Computed values

Task: estimate the DFT (PBEsol) result for the solute element Cu at the (110)-oriented free surface of W in Im3̄m, no. 229 (unreconstructed, with the step along [1-11], on the vicinal (5 4 -1) surface with terraces 11.6 Å wide, one Cu per 8.2 Å of step, with Cu in place of a top-layer W atom at the step's foot) (remark: converged only to about 0.04 eV).
Answer: change in the work function from the clean surface's -0.02 eV

Task: estimate the r2SCAN+rVV10 result for the initially clean (101̄0) surface of AlN after 2.2 N per nm² have each been replaced by 3 F (0.93 nm² cell).
Answer: mean Bader charge (added F bonded to 1 Al) -0.88 e and mean F-Al bond length (added F bonded to 1 Al) 1.651 Å

Task: estimate the optB88-vdW//rev-vdW-DF2 result for the Ir(CH₂CHCH₂)(CH₂CCH₂)/Ir(111) adsorption system (remark: the same calculation in rev-vdW-DF2 missed its lab check).
Answer: formation energy (against Ir(s), CH4(g) and H2(g)) 4.84 eV

Q: What does harmonic transition-state theory on optB88-vdW//rev-vdW-DF2 give for the reaction AlCpI* → Al(Cp)* + I* on Al/Rh-terminated RhAl(110) (remark: the same calculation in rev-vdW-DF2 missed its lab check on barriers; the barrier may be far too high, as the path may not begin at the reactant's lowest pose)?
A: The log10 of the forward rate constant in s⁻¹ (200 °C) is 10.7, the log10 of the forward rate constant in s⁻¹ (300 °C) is 11.3, the log10 of the forward rate constant in s⁻¹ (400 °C) is 11.7 and the log10 of the backward rate constant in s⁻¹ (300 °C, per site at unit coverages) is 4.2.

Task: estimate the ωB97M-V//ωB97X-D3(BJ) result for the gas-phase dissociative ionization e⁻ + InMe(NHtBu) → InMe + NHtBu⁺ (rearranged) + 2 e⁻ (remark: not checked against measurements).
Answer: thermochemical threshold energy at 0 K 6.28 eV

Q: What does HSE06 hybrid DFT give for the Alᵢ defect in rhombohedral MoS₂ (remark: a lower state may be missing; this method missed its lab check on levels)?
A: The zero phonon line (electron capture at charge +2) is 0.83 eV, the relaxation energy (electron capture at charge +2) is 0.03 eV, the emission peak if radiative (electron capture at charge +2) is 0.80 eV and the emission width at 300 K (electron capture at charge +2) is 0.09 eV.

Q: What does ωB97M-V//ωB97X-D3(BJ) give for gaseous WF6(SMe2) (name: (dimethyl sulfide)hexafluorotungsten) (remark: not checked against measurements; lacks the spin-orbit correction)?
A: The anion vertical detachment energy (the anion is in loosely held pieces) is 3.89 eV.

Q: What does transition-state theory on rev-vdW-DF2//r2SCAN+rVV10 give for the reaction acetone → C3H6O(CH3)* (in which the surface's Si-C bond parts, with what it took from the surface in brackets) on methylated a-SiO₂ (SiOCH model) with 2.8 Si-CH₃ and 1.4 OH per nm² (1.45 nm² cell, gas at 10 Pa) (remark: this method missed its lab check on sticking probabilities; one patch of a glass that a learned potential made; the slab may have a lower form; with estimated vibrations)?
A: The log10 of the net rate per site in s⁻¹, ignoring competing reactions (150 °C) is -26.6, the log10 of the net rate per site in s⁻¹, ignoring competing reactions (250 °C) is -21.6, the log10 of the net rate per site in s⁻¹, ignoring competing reactions (350 °C) is -18.2 and the log10 of the net rate per site in s⁻¹, ignoring competing reactions (450 °C) is -15.7.